Simulation summary

Crystal; Symmetry; Case; Functional; Remark; Activation energy for migration within the (001) plane [eV]; Upper bound on the 3D migration barrier [eV]; Peak energy of the highest impurity–vacancy exchange step, measured from the most strongly bound impurity–vacancy pair [eV]
B2Ti; P6/mmm, hexagonal; Ir diffusing by the vacancy mechanism, replacing titanium, with a titanium-site vacancy as its partner; optB86b-vdW on r2SCAN geometries; "not checked against measurements; activation energies built on it missed their lab check"; 5.54; 8.89; 4.27